the gas-phase oxidative addition CuCl + H2 → CuH2Cl; ωB97X-D3(BJ); activation entropy at 298 K and 1 bar (from separated reactants, triplet path): -80.8 J/(mol K); zero-point contribution to the activation enthalpy (from separated reactants, triplet path): -8.3 kJ/mol
gas-phase reaction Mo(cyclo[CH2CHCHCHCHCHCH])(CO)2 + Si(OH)2(OSiH3)2 → MoH(cyclo[CH2CHCHCHCHCHCH])(OSi(OH)(OSiH3)2)(CO)2, second reactant: a molecular model of a geminal silanol; surface modeled: silica; ωB97X-D3(BJ); activation entropy at 298 K and 1 bar (from separated reactants, singlet path): -209.7 J/(mol K); zero-point contribution to the activation enthalpy (from separated reactants, singlet path): -6.7 kJ/mol